Computed values

| Formula | Space group | System | Method | Density of states within about 0.4 eV of the Fermi level [states/eV per atom] |
|---|---|---|---|---|
| RuCu2Al6 | Cmmm, #65 | substitutional Pb on the Al site (next to 2 Cu and 2 Ru), 8.33% Pb substitution | PBEsol | 0.449 |
| ordered Zr0.5Ti0.5N | R-3m, #166 | - | PW91 | 0.376 |